Computed values

When the reaction NH2N(CH3)2(g) → NH2* + N(CH3)2* (dissociative adsorption; NH2 goes to the N rest atom and N(CH3)2 to the Ga adatom) at an adatom and the nearest rest atom (bare Ga and bare N) on clean GaN(000-1) 2x2, Ga adatom model (1.05 nm² cell) is calculated with r2SCAN+rVV10 (remark: this method missed its lab check on barriers), the energy barrier measured from the adsorbed state is 1.54 eV, the saddle-point energy relative to the separated reactants is -0.58 eV and the barrier for the reverse reaction is 2.03 eV.
We ran HSE06 on r2SCAN+rVV10 geometries on (Sr, Ta) co-doped monoclinic Hf₀.₅Zr₀.₅O₂ (P21/c) with 6.25% Sr and 12.5% Ta on the cation sites (stress-free, one quasi-random Hf13Zr13Ta4Sr2O64 cell) (remark: not checked against measurements) and found that its highest occupied level relative to that of the polar Pca2_1 phase, aligned at the anions is -0.01 eV and its conduction-band offset relative to the polar Pca21 phase (anion-aligned) is -0.06 eV.
We ran r2SCAN+rVV10 on rev-vdW-DF2 geometries on an ordered monolayer of the carboxylic acid C19H38O2 (R-COOH → RCOO* + H*, R = octadecyl, H* on a surface anion) on adsorbate-free wurtzite-structure ZnO(10-10) (3.98 molecules per nm², 2 per cell) (remark: not checked against measurements) and found that its grafting energy per molecule from the vapour onto the ungrafted surface (favourable when negative) is -3.69 eV.
When gas-phase ligand exchange between ZrF₄ and SiH(CH₃)₃ to form ZrHF₃ and SiF(CH₃)₃ is calculated with transition-state theory with Eckart tunneling on CCSD(T)//ωB97X-D3(BJ) (remark: not checked against measurements; its basis overbinds saddles with such heavy atoms, so the barrier is probably too low), the log10 k at 100 °C (high-pressure limit, k in cm³ molecule⁻¹ s⁻¹) is -25.7, the log10 k at 200 °C (high-pressure limit, k in cm³ molecule⁻¹ s⁻¹) is -23.3, the log10 k at 300 °C (high-pressure limit, k in cm³ molecule⁻¹ s⁻¹) is -21.8 and the log10 k at 400 °C (high-pressure limit, k in cm³ molecule⁻¹ s⁻¹) is -20.6.
When the reaction O-Ti(C5Me5)(OMe)2* + H2O → O-Ti(C5Me5)(OH)(OMe)* + MeOH (co-reactant's ligand exchange; following O-H* + Ti(C5Me5)(OMe)3 → O-Ti(C5Me5)(OMe)2* + MeOH; the grafted Ti is bonded to one O of the surface) on α-cristobalite SiO2(101) with 4.9 single silanols per nm² (1.63 nm² cell) is calculated with rev-vdW-DF2//r2SCAN+rVV10 (remark: not checked against measurements), the binding energy of the reactant to the surface (negative if bound) is -0.68 eV, the energy of the separated products relative to the separated reactants is 0.20 eV, the energy of the separated products relative to the separated reactants for the best site identified is -0.01 eV, the ΔE_rxn from separated reactants to products still adsorbed on the surface is 0.03 eV and the desorption energy E_des of the gaseous product is 0.17 eV.
When the band of the symmetric N-C stretch of CH3 bonded to N (one mode per cell) at the reacting site after the step SiMe3(NMe2) → SiMe3* + NMe2* on bare monoclinic HfO₂ (-111) slab (1.3 nm² cell) is calculated with PBEsol (remark: the product may have lower forms), the mean length of the bonds involved in the stretch is 1.471 Å.
We ran LAK on r2SCAN geometries on an O atom (bonded to 3 In and 1 Zn at 1.96 to 2.24 Å) in amorphous In-Ga-Zn-O (In:Ga:Zn = 3:1:1) (defect-free, quenched sample 7) (remark: such values missed their lab check; a learned potential made the glass) and found that its nuclear quadrupole coupling constant C_Q of ¹⁷O is -1.87 MHz.
We ran r2SCAN ΔSCF on an O atom (bonded to 3 W at 2.08 to 2.29 Å and 1 Zr at 2.22 Å; 1.4 Å from the defect's centre; 0.3 Å outside the electrode's outer plane that the polarization points towards) at a W vacancy (in the electrode's outer plane that the polarization points towards) in a stack of orthorhombic Hf0.5Zr0.5O2 between W(001) electrodes with 6.0 more O per nm² (remark: atoms' shifts narrowly missed their lab check; one small model of the interface; the stack has a lower, rebuilt form; includes a wider rearrangement of the stack; atoms move off their sites; the shift's zero is unsure by a few tenths of an eV) and found that its chemical shift of the O 1s line relative to its mean in defect-free orthorhombic Hf₀.₅Zr₀.₅O₂ 3 to 5.5 Å from the metal is -0.34 eV.
When a boron–magnesium defect pair (B_Al–Mg_Al) in wurtzite AlN (space group P6₃mc, No. 186) (charge +1, spin 1, about Cs symmetry, nucleus: Mg with 4 N at 1.99 to 2.35 Å, part of the defect, 2.88 Å from the atom with the most spin) is calculated with r2SCAN on HSE06 geometries (remark: the isotropic part lacks core polarization), the ²⁵Mg Fermi contact term a_iso is 3.52 MHz and the axial component b of the ²⁵Mg hyperfine tensor (A_∥ = A_iso + 2b) is -0.67 MHz.
We ran HSE06 (partly with r2SCAN force constants) + T-matrix and Boltzmann transport on iron incorporated on the gallium sublattice in monoclinic Ga₂O₃ (octahedral Ga site, charge +1, 2 unpaired electrons, no free-carrier scattering, 1e20 defects/cm³) (remark: the same calculation in r2SCAN missed its lab check on dopants that give free carriers; the defect's scattering is probably a little low; leaves out scattering by the defect's spin or reorientation; the change in the bonds probably reaches beyond the atoms calculated) and found that its average defect scattering rate of 1.5 THz phonons from the force-constant difference alone is 0.41 ns⁻¹, its average defect scattering rate of 2 THz phonons from the force-constant difference alone is 2.2 ns⁻¹, its average defect scattering rate of 3 THz phonons from the force-constant difference alone is 7.8 ns⁻¹, its average defect scattering rate of 4 THz phonons from the force-constant difference alone is 33 ns⁻¹ and its average defect scattering rate of 6 THz phonons from the force-constant difference alone is 37 ns⁻¹.
We ran HSE06 on a vacancy of W next to interstitial H in 2H-WS2 (space group P63/mmc) (2H polytype, at the measured lattice, charge -2, Cs symmetry, local vibrational mode: the 2nd highest of 3, a bend or wag of H across its bond to S) and found that its ν_harm is 715 cm⁻¹.
When the reaction GeH4(g) → GeH3* + H* (dissociative adsorption; GeH3 goes to the Ga atom and H to the Sb atom) at two bonded surface atoms (bare Ga and bare Sb) on clean (110)-oriented GaSb surface (1.58 nm² cell) is calculated with rev-vdW-DF2//r2SCAN+rVV10 (remark: not checked against measurements), the E_ads of the unreacted molecule (negative = bound) is -0.28 eV, the overall reaction energy, from the separated reactants to the product is 0.04 eV and the energy of reaction from isolated reactants to product, at the best site identified is -0.48 eV.
When a Cl atom (bonded to Ta; Cl-Ta 2.30 Å; one of 4 alike) of intact adsorbed TaCl5 on β-Si₃N₄(0001) carrying 6.0 F nm⁻² and 6.0 NH nm⁻² (coverage 0.67 per nm²) is calculated with PBEsol ΔSCF on r2SCAN+rVV10 geometries (remark: its lab check passed, but had no case like this), the Cl 2p3/2 binding energy (referenced to the vacuum level of the adsorbate-free surface, calibrated to one measured line) is 204.56 eV.
We ran r2SCAN with semicore states on an O atom (bonded to 4 In at 2.12 to 2.52 Å) in amorphous In₂O₃ (defect-free, quenched sample 7) (remark: such values missed their lab check; a learned potential made the glass) and found that its nuclear quadrupole coupling constant C_Q of ¹⁷O is -3.54 MHz.
When the gas-phase dissociative ionization e⁻ + AlCl2(OtBu) → AlCl2⁺ + OtBu + 2 e⁻ is calculated with CCSD(T)//ωB97X-D3(BJ) (remark: not checked against measurements), the thermochemical onset at 0 K is 12.88 eV.
When the aqueous conversion of [ReO3(C4H5O6)(H2O)] (distorted octahedral, singlet, ligand bound by 1 alcohol O and 1 carboxyl O, protonated at alcohol O and carboxyl O ×2) to [ReO2(C4H4O6)(OH)(H2O)] (octahedral, singlet, ligand bound by 1 alcohol O and 1 carboxyl O, protonated at alcohol O and carboxyl O) (balanced by liquid water; ligand, in any protonation state: L-tartrate) is calculated with r2SCAN-D4/SMD//B3LYP-D4 with no outer waters (remark: not checked against measurements), the ΔG°(25 °C) is 4.6 kJ mol⁻¹.
We ran RPBE//rev-vdW-DF2 on the reaction Si3H8* + Cl* → SiH3SiH2SiH2* + HCl* on Ni-terminated δ-Ni2Si(100) (axes b < a < c) precovered with 5.7 Cl per nm² (1.05 nm² cell) (remark: not checked against measurements; an adsorbed state may be short-lived; it may split as it lands; an adsorbate has partly split) and found that its Δ_rE for separately adsorbed species is 0.25 eV.
When a single copper adatom at an A-type step, with its square microfacet, on Au(111) is calculated with transition-state theory on PBEsol with r2SCAN+rVV10's prefactor (remark: the same calculation in r2SCAN+rVV10 missed its lab check on barriers), the terrace hopping rate per path at 25 °C is 1.8e+10 s⁻¹ and the terrace hopping rate per path at 100 °C is 4.9e+10 s⁻¹.
We ran HSE06 on interstitial H near the Al₂O₃/Al₀.₂₅Ga₀.₇₅N(0001) interface (5.0 Å into the Al0.25Ga0.75N from interface 2, the N face, (000-1), of Al0.25Ga0.75N against Al2O3, bonded to 1 N at charge +1, bonded to 1 Al + 2 Ga at charge -1, Fermi level at the VBM of Al0.25Ga0.75N, against H2 molecules) (remark: one site in one model; not checked against measurements) and found that its formation energy (q = +1) is -0.93 eV, its formation energy (q = 0) is 2.97 eV and its formation energy (q = -1) is 5.04 eV.
When an ordered monolayer of the thiol C6H6S (R-SH → RS* + ½ H2, R = phenyl) on bare Ru(0001) (3.97 molecules per nm², 2 per cell) is calculated with rev-vdW-DF2 (remark: a ring has leant over, and binds through its carbons), the ⟨N_bonds⟩ (molecule–surface) is 5.5 per molecule and the mean molecule–substrate carbon–ruthenium bond distance is 2.42 Å.
We ran r2SCAN on an O atom (bonded to 2 In and 2 Zn; 2.99 Å from the defect) at an O vacancy (charge +2; the missing O was bonded to 1 In and 3 Zn; nearest metals Zn at 2.2 Å, Zn at 2.4 Å, Zn at 2.4 Å, In at 2.6 Å and Zn at 3.1 Å) in amorphous InZnO_x (In/Zn = 1/3) (remark: not checked against measurements; a learned potential made the glass; without the cell's charged background, about 0.2 eV higher per unit of positive charge; with the core hole its sign may differ) and found that its initial-state O 1s core-level shift (CLS) from the mean O binding energy in the defect-free film is 0.47 eV and its ΔE_B(O 1s, initial state) with respect to the same site in the defect-free cell is 0.15 eV.
When cobalt incorporated on the lanthanum sublattice in A-type La₂O₃ (charge +3, spin 5/2, about Cs symmetry, nucleus: La with 6 O at 2.33 to 2.63 Å, 3.56 Å from the atom with the most spin) is calculated with HSE06 (remark: hardly checked against measurements for such a metal; a lower, rearranged state exists; the isotropic part lacks core polarization), the A_iso(¹³⁹La) is 2.54 MHz and the anisotropic ¹³⁹La hyperfine coupling constant b (A∥ = a + 2b) is 1.39 MHz.
We ran r2SCAN+rVV10 on wurtzite GaN with Ca on 16.7% of the cation sites and Si on 16.7% of the cation sites ((0001) film at 0% biaxial strain, one quasi-random Ga32Ca8Si8N48 cell) and found that its mean BEC of Ga perpendicular to c is 2.68 e, its mean Z*_∥(Ga), parallel to c is 2.77 e, its mean BEC of Ca perpendicular to c is 2.21 e, its mean Z*_∥(Ca), parallel to c is 2.28 e, its mean BEC of Si perpendicular to c is 3.17 e and its mean Z*_∥(Si), parallel to c is 3.23 e.
When the surface reaction SiH₃N(CH₃)₂(ads) → SiH₂N(CH₃)₂(ads) + H(ads) on Ni/Si-terminated NiSi(111) initially covered with PF₃ at 2.6 per nm² (1.16 nm² cell) is calculated with optB88-vdW//rev-vdW-DF2 (remark: the same calculation in rev-vdW-DF2 missed its lab check on clean surfaces' barriers; the saddle has no imaginary mode on a rigid slab; the layer rearranges into a higher form than its reference, and a lower one may exist), the saddle-point energy with respect to the gaseous reactant is -0.73 eV.